hydroxylated α-Al2O3(0001), with 15.3 bridging OH per nm², then modified (OH replaced by Cl: 15.3 per nm²), recoil ejection of Al2Cl5 from the surface, kick along the outward normal to the group Al2Cl5 as a whole, which has 2 Al-Cl bonds to the surface and whose Al lies 1.71 Å below the highest atom, 1.37 nm² cell at 0 K, one trajectory after a recoil of 3.395 eV, the departing fragment being the kicked atoms with any ligands that hung on them, less any that have broken away; r2SCAN molecular dynamics; maximum restoring force on the departing fragment: 1.19 eV/Å; height gained by the departing fragment at the maximum pull-back force: 5.62 Å